Formula, System, Theory, Remark, Energy with respect to the mean of the two adjacent charge states (positive means this state is never stable) [eV]
amorphous Ga-Zn oxide (Ga:Zn = 5:1), "O vacancy with one H 2.5 Å away (charge 0; as H on metal; the missing O was bonded to 2 Ga and 1 Zn; the metals nearest to the vacant site are Ga at 1.7 Å, Ga at 1.8 Å, Zn at 2.4 Å, Ga at 2.9 Å and Ga at 3.1 Å)", HSE06, not checked against measurements; a learned potential made the glass, 2.28
"amorphous mixed oxide of indium, gallium and zinc in the atomic proportions 1:4:1", "O vacancy (charge +1; the missing O was bonded to 1 Ga and 2 Zn; nearest metals Ga at 1.8 Å, Zn at 2.0 Å, Zn at 2.3 Å, Ga at 3.2 Å and Ga at 3.5 Å)", HSE06, not checked against measurements; a learned potential made the glass, 1.02